| crystal | space group | system | functional | energy in LDA above the mixture of its competing phases [meV per atom] |
|---|---|---|---|---|
| LiSi7B6 | Cmce | compare: mixture | LDA against the same mixture relaxed again | 50 |